Computed values

RPBE predicts that B2 ScCu has a density of states within about 0.2 eV of the Fermi energy of 0.723 states/eV per atom and a mean magnitude of the group velocity on the Fermi surface of 4.651 10⁵ m/s.
GGA-PBEsol gives tetragonal BaPbTi2S6 (No. 123) a calculated energy gap of 0.00 eV.
GGA-PBE predicts that cubic bismuth orthosilicate (No. 220) has an E_f of -2.04 eV/atom.
MACE-MPA-0 (machine-learned potential) predicts that tetragonal ordered Cd0.25Zn0.75Se0.5Te0.5 (No. 115) has an E_f of -0.57 eV/atom.
GGA-PBEsol gives monoclinic NaFeSn2O6 (No. 15) ((001) plane strained biaxially by -0.8%) (remark: not the ground state; doubtful) a hole effective mass (harmonic mean over directions) of 1.812 mₑ.
LDA gives InC (P63mc) an average volume per atom of 16.3 Å³ per atom.
r²SCAN gives rhombohedral ordered Cd0.5Zn0.5S0.75Se0.25 (No. 160) a CBM effective mass of 0.15 mₑ.
rigid-ion Morse (force field) predicts that ScAlO3 (C2/m) (+3% biaxial strain in the (001) plane) has a strain energy of 21.00 meV/atom and an avg. in-plane stress (+ = tension) of 9.953 GPa.